tetragonal Sc₂AgGa₂ (P4/mbm); PBEsol; single-crystal elastic constant C33: 119.2 GPa; single-crystal elastic constant C44: 74.93 GPa; Poisson's ratio (Voigt–Reuss–Hill average): 0.247; vL (polycrystal): 5.229 km s⁻¹; polycrystalline shear wave velocity: 3.030 km s⁻¹; Debye temperature from elastic constants: 379.6 K
orthorhombic Ga₂Al₃P₄As (Imm2); r2SCAN; calculated bandgap: 1.83 eV
monoclinic Li₂Hf₃ZrN₆ (Cm); GW (G0W0@PBEsol); calculated bandgap: 2.61 eV
rhombohedral Y₂MnSnO₆ (R3); SOGGA; largest on-site spin moment: 4.400 Bohr magnetons
tetragonal Zr₃In₂Al (110) (P4/mmm), slab thickness = 6.5 Å; r2SCAN; mean NN distance: 3.026 Å; film thickness t from the outermost nuclear positions: 4.605 Å; shortest interatomic distance: 2.913 Å
Ag2Cu2TiS4 (I-42m), P substituting for S, 1 in 16; PBEsol (remark: doubtful: the moment doesn't fit the electron count, so bands are partly filled on this k-mesh); cell spin magnetic moment: 0.549 Bohr magnetons; largest on-site spin moment: 0.071 Bohr magnetons
orthorhombic ordered Mg₀.₄Cd₀.₆Te (100) (Imm2), slab thickness = 9.2 Å; TPSS; ionisation energy: 5.57 eV
hexagonal Sc₄SnBiN₂ (P6̄m2), neutral Sc-on-Bi antisite, 32-atom simulation cell, with respect to the elemental phases; HSE06 (remark: doubtful: it includes the strain energy of another functional's geometry); defect formation enthalpy ΔHf: 0.63 eV
CsCl-type H₄NCl (P4̄3m); SevenNet-l3i5 (machine-learned potential); bulk modulus: 26 GPa; vs observed: H4NCl (solid, Pm-3m): bulk modulus = 18.5 GPa (single crystal, 290 K, single-crystal elastic constants)
monoclinic TiNb₂Si₃Ge₃ (C2); r2SCAN; formation enthalpy: -0.43 eV atom⁻¹
hexagonal cesium vanadium trichloride (112̄0), slab thickness = 10.8 Å; PBEsol (remark: not the ground state); magnetic moment per atom: 0.45 μB/atom
monoclinic Sc₃Pt₂Al (C2/m), Cd on the Al site, 1-in-6 replacement; r2SCAN; substitution energy E_sub: 0.50 eV